Compound & Space group & Case & Theory & Remark & Result \\
\hline
IrLiO2 & No. 164 & - & SevenNet-l3i5 (machine-learned potential) & - & volume 10.5 Å³/atom \\
half-Heusler IrTiSb & No. 216 & - & PET-OMAD-S (machine-learned potential) & - & shear modulus (Hill average) 44.96 GPa; Young's modulus (Hill average) 124.4 GPa; elastic constant C11 228.6 GPa; elastic constant C12 152.6 GPa; elastic constant C44 50.32 GPa; highest zone-centre vibration of the computed cell 273.4 cm⁻¹ \\
ordered MgSe0.25Te0.75 & No. 160 & -2.4% biaxial strain parallel to (0001), zero out-of-plane strain & GW (G0W0@r2SCAN) & - & calculated smallest direct gap 3.567 eV \\
HgMg4Se4Te & Imm2 & - & PET-OMAD-S (machine-learned potential) & without LO-TO splitting & highest zone-center phonon frequency 300 cm-1 \\
ordered Cd0.5Hg0.5Se0.25Te0.75 & No. 160 & - & TASK & - & hole mass (harmonic mean over directions) 0.091 m_e \\
Nb2ZrSi2C5 & No. 156 & - & DFT (r2SCAN) & - & formation energy -0.10 eV/atom \\
IrV & No. 63 & - & DFT (r2SCAN) & - & lattice constant a 6.975 Å; lattice constant b 7.753 Å; lattice constant c 4.044 Å; density 14.77 g/cm³; mean distance to the nearest neighbour 2.526 Å \\
AlMo2W & No. 40 & - & EAM (force field) & - & volume 16.5 Å³/atom \\
LiAcPH & P4/nmm & - & DFT (r2SCAN) & - & formation energy -1.11 eV/atom \\
Ba3SrHf2Se6S2 & C2 & - & DFT (r2SCAN) & - & mean distance from S to its nearest neighbour 2.369 Å; mean distance from Se to its nearest neighbour 2.515 Å \\
Ga2Fe2YC & No. 123 & -1.5% biaxial strain parallel to (001) & DFT (PBEsol) & - & density of states within about 0.2 eV of the Fermi level 0.572 states/eV per atom; energy relative to the unstrained cell 8.066 meV/atom; mean in-plane stress, positive in tension -6.706 GPa \\
C4O6 & No. 14 & at 8 gigapascals & HISS & - & calculated smallest direct gap 5.707 eV \\
RuMoCN & Amm2 & - & PET-OMat-S (machine-learned potential) & - & lowest optical phonon at the zone centre (negative if imaginary) -62.54 cm⁻¹ \\
SrZrBi2O8 & C2/m & - & SevenNet-l3i5 (machine-learned potential) & - & shear modulus (Hill average) 52.09 GPa; Young's modulus (Hill average) 135.9 GPa; Poisson's ratio (Hill average) 0.305; longitudinal speed of sound in a polycrystal 5.275 km/s; transverse speed of sound in a polycrystal 2.796 km/s; elastic Debye temperature 376.8 K \\
WTl6O12 & No. 148 & - & hybrid DFT (HSE06) & doubtful: it includes the strain energy of another functional's geometry & formation energy -0.90 eV/atom \\
VWTa2C4 & No. 38 & - & DFT (PBEsol) & - & volume 10.5 Å³/atom \\